Simulation summary

| Formula | Space group | Case | Theory | Remark | Result |
|---|---|---|---|---|---|
| TiSi | Cmcm | (010) surface, 14.0 Å film | HSE12s | - | electron work function 3.47 eV |
| Sr8Ca | I4/mmm | (110) surface, 17.6 Å film | DFT (r2SCAN) | - | mean nearest-neighbour distance 4.180 angstrom; distance between the top and bottom atomic planes of the slab 14.85 angstrom; minimum distance between any two atoms 4.154 angstrom |
| Np2Se5 | P42/nmc | (001) surface, 5.2 Å film | DFT-PBEsol | doubtful: the k-mesh, or the interpolation on it, may be too coarse | magnetic moment per atom 1.05 μB per atom |
| IrPTe | P213 | (001) surface, 12.0 Å film | hybrid DFT (HSE06) | - | conduction band minimum below the vacuum level 4.39 eV |
| orthorhombic RuB<sub>2</sub>(110) | - | 9.7 Å slab | MS0 | - | density of states N(E) averaged over approximately E<sub>F</sub> ± 0.2 eV 0.345 states/eV per atom |
| TaW<sub>3</sub>S<sub>8</sub> | Imm2, no. 44 | - | r2SCAN+D3(BJ) | - | length of lattice vector a 3.209 angstrom; length of lattice vector b 24.56 angstrom; c lattice constant 5.563 angstrom |
| RuInO<sub>4</sub> | P2/c, no. 13 | - | PBEsol+DMFT | not the ground state | maximum long-time d-shell magnetic moment in the paramagnetic phase 2.306 Bohr magnetons; maximum short-time (τ = 0) d-shell moment 2.631 Bohr magnetons |
| PtCu<sub>2</sub>Al | P4/mmm, no. 123 | - | DFT (r2SCAN) | - | length of lattice vector a 3.671 angstrom; c lattice constant 3.860 angstrom |
| AuAlS2 | R-3m | neutral Ar interstitial, 64-atom cell | DFT (r2SCAN) | - | displacement d<sub>max</sub> of the most displaced host atom 0.795 angstrom |
| ordered Ga<sub>0.2</sub>In<sub>0.8</sub>As<sub>0.2</sub>P<sub>0.2</sub>Sb<sub>0.6</sub> | Pm, no. 6 | - | DFT (r2SCAN) | - | average volume per atom 30.7 Å^3/atom |
| SrLaPt<sub>2</sub>P<sub>2</sub> | P-3m1, no. 164 | neutral Pt vacancy, 24-site supercell, all Δμ = 0 relative to the elemental phases | DFT (r2SCAN) | - | energy of formation 1.52 eV |
| Ta9Co2S6 | P-62m | Fe substituting for Co, 1 in 4 | OFR2 | doubtful: it includes the strain energy of another functional's geometry | substitution energy E<sub>sub</sub> 0.24 eV |
| ScNbSi(100) | I4/mmm, no. 139 | 5.7 Å slab | HISS | doubtful: it includes the strain energy of another functional's geometry | specific surface energy 2.15 J/m² |
| LiSn3BiTe5 | R3m | (11-20) surface, 6.6 Å film | N12 | - | ionization energy 4.40 eV |
| K<sub>2</sub>BF<sub>6</sub>(010) | Cm, no. 8 | 10.4 Å slab | DFT (r2SCAN) | - | conduction band minimum below the vacuum level 6.93 eV |
| Rh<sub>2</sub>Pt(0001) | P-3m1, no. 164 | 6.6 Å slab | r2SCAN+SOC | - | electron work function 5.15 eV |